DFT results

* 2H-WSe2 (P63/mmc) substitutionally doped with ruthenium to 6.7×10²⁰ cm⁻³ (4.17% of the tungsten sites), bulk layered crystal, periodic array of neutral dopants, at the undoped r2SCAN+rVV10 lattice, site symmetry mm2, no spin-orbit coupling: TASK on r2SCAN+rVV10 geometries (remark: not checked against measurements; another form is close in energy, and other methods may prefer it) shift on doping of the lowest level into which the conduction band edge splits -0.362 eV, spectral weight of the lowest level into which the conduction band edge splits 11 %, shift on doping of the second-lowest level into which the conduction band edge splits -0.184 eV, spectral weight of the second-lowest level into which the conduction band edge splits 12 %, shift on doping of the third-lowest level into which the conduction band edge splits -0.017 eV, spectral weight of the third-lowest level into which the conduction band edge splits 42 %
* GaP (F-43m) with Te on 6.25% of the P sites (1.5×10²¹ cm⁻³), periodic array of neutral dopants, at the undoped r2SCAN lattice, no spin-orbit coupling: TASK on r2SCAN geometries (remark: not checked against measurements) shift on doping of the lowest level into which the conduction band edge splits -0.204 eV, spectral weight of the lowest level into which the conduction band edge splits 81 %, shift on doping of the second-lowest level into which the conduction band edge splits 0.173 eV, spectral weight of the second-lowest level into which the conduction band edge splits 11 %
* GaAlAs2 (P-4m2) with O on 3.12% of the As sites (6.8×10²⁰ cm⁻³), ordered alloy, periodic array of neutral dopants, at the undoped r2SCAN lattice, site symmetry m, no spin-orbit coupling: r2SCAN (remark: not checked against measurements; another form is close in energy, and other methods may prefer it; the conduction band edge is ill-defined) shift on doping of the lowest level into which the conduction band edge splits (majority spin) -0.997 eV, spectral weight of the lowest level into which the conduction band edge splits (majority spin) 11 %, shift on doping of the second-lowest level into which the conduction band edge splits (majority spin) -0.037 eV, spectral weight of the second-lowest level into which the conduction band edge splits (majority spin) 38 %, shift on doping of the third-lowest level into which the conduction band edge splits (majority spin) 0.066 eV, spectral weight of the third-lowest level into which the conduction band edge splits (majority spin) 24 %
* 2H-MoTe2 (P63/mmc) substitutionally doped with bromine to 5.4×10²⁰ cm⁻³ (2.08% of the tellurium sites), bulk layered crystal, periodic array of neutral dopants, at the undoped r2SCAN+rVV10 lattice, site symmetry m, no spin-orbit coupling: TASK on r2SCAN+rVV10 geometries (remark: not checked against measurements; another form is close in energy, and other methods may prefer it) shift on doping of the lowest level into which the conduction band edge splits (minority spin) -0.066 eV, spectral weight of the lowest level into which the conduction band edge splits (minority spin) 11 %, shift on doping of the second-lowest level into which the conduction band edge splits (minority spin) 0.000 eV, spectral weight of the second-lowest level into which the conduction band edge splits (minority spin) 79 %
* F-43m CdTe containing 4.5×10²⁰ cm⁻³ of In_Cd defects (3.12% of Cd sites), periodic array of neutral dopants, at the undoped r2SCAN+rVV10 lattice, no spin-orbit coupling: r2SCAN (remark: not checked against measurements; its carriers are neither clearly free nor bound; the conduction band edge is ill-defined) shift on doping of the lowest level into which the conduction band edge splits (majority spin) -0.179 eV, spectral weight of the lowest level into which the conduction band edge splits (majority spin) 81 %, shift on doping of the second-lowest level into which the conduction band edge splits (majority spin) 0.434 eV, spectral weight of the second-lowest level into which the conduction band edge splits (majority spin) 18 %
* 4H-SiC (P63mc) with Se on 2.78% of the Si sites (1.3×10²¹ cm⁻³), periodic array of neutral dopants, site beside 4 C (quasi-cubic), at the undoped r2SCAN lattice, site symmetry 3m, no spin-orbit coupling: LAK on r2SCAN geometries (remark: not checked against measurements; another form is close in energy, and other methods may prefer it) shift on doping of the lowest level into which the conduction band edge splits -0.243 eV, spectral weight of the lowest level into which the conduction band edge splits 68 %, shift on doping of the second-lowest level into which the conduction band edge splits 0.311 eV, spectral weight of the second-lowest level into which the conduction band edge splits 19 %
* 4H-SiC:Mg (P63mc, [Mg] = 3.0×10²¹ cm⁻³, 6.25% of C sites), periodic array of neutral dopants, site beside 4 Si (quasi-cubic), at the undoped r2SCAN lattice, site symmetry 1, no spin-orbit coupling: LAK on r2SCAN geometries (remark: not checked against measurements; the structure may be peculiar to so small a cell; another form is close in energy, and other methods may prefer it; the conduction band edge is ill-defined) shift on doping of the lowest level into which the conduction band edge splits -0.799 eV, spectral weight of the lowest level into which the conduction band edge splits 7 %, shift on doping of the second-lowest level into which the conduction band edge splits -0.173 eV, spectral weight of the second-lowest level into which the conduction band edge splits 23 %, shift on doping of the third-lowest level into which the conduction band edge splits -0.083 eV, spectral weight of the third-lowest level into which the conduction band edge splits 13 %
* Se-doped GaP (F-43m, 6.25% of P sites substituted, 1.5×10²¹ cm⁻³), periodic array of neutral dopants, at the undoped r2SCAN lattice, no spin-orbit coupling: HSE06 on r2SCAN geometries (remark: not checked against measurements) shift on doping of the lowest level into which the conduction band edge splits -0.183 eV, spectral weight of the lowest level into which the conduction band edge splits 76 %, shift on doping of the second-lowest level into which the conduction band edge splits 0.226 eV, spectral weight of the second-lowest level into which the conduction band edge splits 23 %
* MgZnO2(Pmc21):Ta_Mg 6.25%, 1.3×10²¹ cm⁻³, ordered alloy, periodic array of neutral dopants, at the undoped r2SCAN lattice, site symmetry 1, no spin-orbit coupling: r2SCAN (remark: not checked against measurements; another form is close in energy, and other methods may prefer it; the conduction band edge is ill-defined) shift on doping of the lowest level into which the conduction band edge splits -0.837 eV, spectral weight of the lowest level into which the conduction band edge splits 47 %, shift on doping of the second-lowest level into which the conduction band edge splits 0.535 eV, spectral weight of the second-lowest level into which the conduction band edge splits 47 %
* 4H-SiC (P63mc) with Se on 1.56% of the Si sites (7.6×10²⁰ cm⁻³), periodic array of neutral dopants, site beside 4 C (quasi-cubic), at the undoped r2SCAN lattice, site symmetry 3m, no spin-orbit coupling: TASK on r2SCAN geometries (remark: not checked against measurements; another form is close in energy, and other methods may prefer it) shift on doping of the lowest level into which the conduction band edge splits -0.133 eV, spectral weight of the lowest level into which the conduction band edge splits 79 %, shift on doping of the second-lowest level into which the conduction band edge splits 0.150 eV, spectral weight of the second-lowest level into which the conduction band edge splits 11 %
* W_Sn-doped Zn2SnO4 (P4122) at 25% site fraction, 3.1×10²¹ W/cm³, periodic array of neutral dopants, at the undoped r2SCAN lattice, no spin-orbit coupling: LAK on r2SCAN geometries (remark: not checked against measurements; dopant states pin the Fermi level, so the carrier count is an estimate) shift on doping of the lowest level into which the conduction band edge splits (majority spin) 0.041 eV, spectral weight of the lowest level into which the conduction band edge splits (majority spin) 31 %, shift on doping of the second-lowest level into which the conduction band edge splits (majority spin) 0.282 eV, spectral weight of the second-lowest level into which the conduction band edge splits (majority spin) 62 %
* 2H-MoSe2 (P63/mmc) with Fe on 4.17% of the Mo sites (6.7×10²⁰ cm⁻³), bulk layered crystal, periodic array of neutral dopants, at the undoped r2SCAN+rVV10 lattice, site symmetry mm2, no spin-orbit coupling: r2SCAN on r2SCAN+rVV10 geometries (remark: not checked against measurements; another form is close in energy, and other methods may prefer it) shift on doping of the lowest level into which the conduction band edge splits (majority spin) -0.022 eV, spectral weight of the lowest level into which the conduction band edge splits (majority spin) 40 %, shift on doping of the second-lowest level into which the conduction band edge splits (majority spin) 0.029 eV, spectral weight of the second-lowest level into which the conduction band edge splits (majority spin) 15 %, shift on doping of the third-lowest level into which the conduction band edge splits (majority spin) 0.095 eV, spectral weight of the third-lowest level into which the conduction band edge splits (majority spin) 19 %
* Si-substituted diamond (Fd-3m, Si/(Si+C) = 0.781%, Si content 1.4×10²¹ cm⁻³), periodic array of neutral dopants, at the undoped r2SCAN lattice, no spin-orbit coupling: LAK on r2SCAN geometries (remark: not checked against measurements) shift on doping of the lowest level into which the conduction band edge splits -0.050 eV, spectral weight of the lowest level into which the conduction band edge splits 62 %, shift on doping of the second-lowest level into which the conduction band edge splits 0.018 eV, spectral weight of the second-lowest level into which the conduction band edge splits 37 %
* 2H-WSe2 (P63/mmc) with Sb on 6.25% of the Se sites (2.0×10²¹ cm⁻³), bulk layered crystal, periodic array of neutral dopants, at the undoped r2SCAN+rVV10 lattice, no spin-orbit coupling: HSE06 on r2SCAN+rVV10 geometries (remark: not checked against measurements) shift on doping of the lowest level into which the conduction band edge splits (minority spin) 0.018 eV, spectral weight of the lowest level into which the conduction band edge splits (minority spin) 82 %, shift on doping of the second-lowest level into which the conduction band edge splits (minority spin) 0.162 eV, spectral weight of the second-lowest level into which the conduction band edge splits (minority spin) 8 %
* 4H-SiC (P63mc) with Se on 6.25% of the C sites (3.0×10²¹ cm⁻³), periodic array of neutral dopants, site beside 4 Si (hexagonal), at the undoped r2SCAN lattice, site symmetry 3m, no spin-orbit coupling: TASK on r2SCAN geometries (remark: not checked against measurements; the structure may be peculiar to so small a cell; another form is close in energy, and other methods may prefer it; the conduction band edge is ill-defined) shift on doping of the lowest level into which the conduction band edge splits -2.885 eV, spectral weight of the lowest level into which the conduction band edge splits 11 %, shift on doping of the second-lowest level into which the conduction band edge splits -0.344 eV, spectral weight of the second-lowest level into which the conduction band edge splits 16 %, shift on doping of the third-lowest level into which the conduction band edge splits -0.047 eV, spectral weight of the third-lowest level into which the conduction band edge splits 44 %
* Mg-doped 3C-SiC (F-43m, 7.6×10²⁰ cm⁻³, 1.56% of C sites substituted), periodic array of neutral dopants, at the undoped r2SCAN lattice, site symmetry 3m, no spin-orbit coupling: r2SCAN (remark: not checked against measurements; another form is close in energy, and other methods may prefer it) shift on doping of the lowest level into which the conduction band edge splits -0.256 eV, spectral weight of the lowest level into which the conduction band edge splits 16 %, shift on doping of the second-lowest level into which the conduction band edge splits 0.027 eV, spectral weight of the second-lowest level into which the conduction band edge splits 82 %
* P63mc AlN containing 3.0×10²¹ cm⁻³ of C_Al substitutional defects (6.25% of Al sites), periodic array of neutral dopants, at the undoped r2SCAN lattice, site symmetry m, no spin-orbit coupling: HSE06 on r2SCAN geometries (remark: not checked against measurements) shift on doping of the lowest level into which the conduction band edge splits (majority spin) -0.301 eV, spectral weight of the lowest level into which the conduction band edge splits (majority spin) 68 %, shift on doping of the second-lowest level into which the conduction band edge splits (majority spin) 0.786 eV, spectral weight of the second-lowest level into which the conduction band edge splits (majority spin) 10 %
* 2H-MoS2 (P63/mmc) substitutionally doped with fluorine to 7.7×10²⁰ cm⁻³ (2.08% of the sulfur sites), bulk layered crystal, periodic array of neutral dopants, at the undoped r2SCAN+rVV10 lattice, site symmetry m, no spin-orbit coupling: r2SCAN on r2SCAN+rVV10 geometries (remark: not checked against measurements; another form is close in energy, and other methods may prefer it) shift on doping of the lowest level into which the conduction band edge splits (majority spin) -0.089 eV, spectral weight of the lowest level into which the conduction band edge splits (majority spin) 23 %, shift on doping of the second-lowest level into which the conduction band edge splits (majority spin) 0.013 eV, spectral weight of the second-lowest level into which the conduction band edge splits (majority spin) 62 %, shift on doping of the third-lowest level into which the conduction band edge splits (majority spin) 0.166 eV, spectral weight of the third-lowest level into which the conduction band edge splits (majority spin) 8 %
* F-43m AlSb containing 5.4×10²⁰ cm⁻³ of S_Sb defects (3.12% of Sb sites), periodic array of neutral dopants, at the undoped r2SCAN+rVV10 lattice, no spin-orbit coupling: HSE06 on r2SCAN geometries (remark: not checked against measurements; its carriers are neither clearly free nor bound; the conduction band edge is ill-defined) shift on doping of the lowest level into which the conduction band edge splits -0.211 eV, spectral weight of the lowest level into which the conduction band edge splits 27 %, shift on doping of the second-lowest level into which the conduction band edge splits 0.034 eV, spectral weight of the second-lowest level into which the conduction band edge splits 70 %
* F-43m InP containing 6.1×10²⁰ cm⁻³ of Cl_P defects (3.12% of P sites), periodic array of neutral dopants, at the undoped r2SCAN+rVV10 lattice, site symmetry m, no spin-orbit coupling: HSE06 on r2SCAN geometries (remark: not checked against measurements; the host is distorted throughout the cell) shift on doping of the lowest level into which the conduction band edge splits -1.254 eV, spectral weight of the lowest level into which the conduction band edge splits 7 %, shift on doping of the second-lowest level into which the conduction band edge splits 0.106 eV, spectral weight of the second-lowest level into which the conduction band edge splits 78 %
* Sb_Zn-doped Zn2SnO4 (P4122) at 6.25% site fraction, 1.5×10²¹ Sb/cm³, periodic array of neutral dopants, site beside 4 O, at the undoped r2SCAN lattice, site symmetry 2, no spin-orbit coupling: r2SCAN (remark: not checked against measurements) shift on doping of the lowest level into which the conduction band edge splits -1.443 eV, spectral weight of the lowest level into which the conduction band edge splits 40 %, shift on doping of the second-lowest level into which the conduction band edge splits 0.581 eV, spectral weight of the second-lowest level into which the conduction band edge splits 57 %
* MgZnO2 (Pmc21) with Mo on 6.25% of the Mg sites (1.3×10²¹ cm⁻³), ordered alloy, periodic array of neutral dopants, at the undoped r2SCAN lattice, site symmetry 1, no spin-orbit coupling: HSE06 on r2SCAN geometries (remark: not checked against measurements; another form is close in energy, and other methods may prefer it) shift on doping of the lowest level into which the conduction band edge splits (majority spin) -0.978 eV, spectral weight of the lowest level into which the conduction band edge splits (majority spin) 9 %, shift on doping of the second-lowest level into which the conduction band edge splits (majority spin) -0.197 eV, spectral weight of the second-lowest level into which the conduction band edge splits (majority spin) 88 %
* SiC (polytype 3C, space group F-43m, dopant In, C-site dopant occupancy 6.25%, concentration 3.0×10²¹ cm⁻³), periodic array of neutral dopants, at the undoped r2SCAN lattice, no spin-orbit coupling: TASK on r2SCAN geometries (remark: not checked against measurements; the conduction band edge is ill-defined) shift on doping of the lowest level into which the conduction band edge splits (minority spin) -0.759 eV, spectral weight of the lowest level into which the conduction band edge splits (minority spin) 27 %, shift on doping of the second-lowest level into which the conduction band edge splits (minority spin) 0.383 eV, spectral weight of the second-lowest level into which the conduction band edge splits (minority spin) 63 %
* P63mc ZnO containing 1.2×10²¹ cm⁻³ of Tl_Zn substitutional defects (2.78% of Zn sites), periodic array of neutral dopants, at the undoped r2SCAN lattice, no spin-orbit coupling: TASK on r2SCAN geometries (remark: not checked against measurements; its carriers are neither clearly free nor bound; the conduction band edge is ill-defined) shift on doping of the lowest level into which the conduction band edge splits (majority spin) -0.844 eV, spectral weight of the lowest level into which the conduction band edge splits (majority spin) 58 %, shift on doping of the second-lowest level into which the conduction band edge splits (majority spin) 0.771 eV, spectral weight of the second-lowest level into which the conduction band edge splits (majority spin) 40 %